Calculated properties

We ran PW6B95-D3(BJ)//ωB97X-D3(BJ) on gaseous Co(SiClF2)Cl (remark: a ground state's spin is unsure) and found that its energy of the doublet relative to the quartet is 25.1 kJ/mol. We ran PW6B95-D3(BJ)//ωB97X-D3(BJ) on gaseous Ru(CH3CH(CH3)O)F4 and found that its energy of the doublet relative to the quartet is 35.3 kJ/mol.